Computed values

## a free-standing (-111) film of 8 cation layers cut from monoclinic (P21/c) HfO2, in-plane lattice relaxed, with areas as cut, bare
r²SCAN+rVV10 results
remark: not checked against measurements
effective coordination number (ECoN) of cation layer 1, counted from the surface (average of the two surfaces): 5.9
effective coordination number (ECoN) of cation layer 2, counted from the surface (average of the two surfaces): 6.8
effective coordination number (ECoN) of cation layer 3, counted from the surface (average of the two surfaces): 6.8
effective coordination number (ECoN) of cation layer 4, counted from the surface (average of the two surfaces): 6.8

## unsupported 6-cation-layer ZrO2 (001) slab cleaved from the tetragonal P42/nmc phase, clean (1×2) slab, indexed to a 3.6 Å × 3.6 Å × 5.2 Å cell
r²SCAN+rVV10 results
remark: not checked against measurements
effective coordination number (ECoN) of cation layer 1, counted from the surface (average of the two surfaces): 4.6
effective coordination number (ECoN) of cation layer 2, counted from the surface (average of the two surfaces): 5.8
effective coordination number (ECoN) of cation layer 3, counted from the surface (average of the two surfaces): 6.2

## antipolar Pbca Hf0.5Zr0.5O2 (100) slab in vacuum (5 cation layers), clean slab, Hf and Zr on alternating planes, indexed to a 10.0 × 5.2 × 5.1 Å bulk cell
r²SCAN+rVV10 results
remark: not checked against measurements
cation layer 1 effective coordination number (layers numbered from the higher-vacuum-level side): 4.7
cation layer 2 effective coordination number (layers numbered from the higher-vacuum-level side): 6.9
cation layer 3 effective coordination number (layers numbered from the higher-vacuum-level side): 6.9
cation layer 4 effective coordination number (layers numbered from the higher-vacuum-level side): 6.8
cation layer 5 effective coordination number (layers numbered from the higher-vacuum-level side): 5.4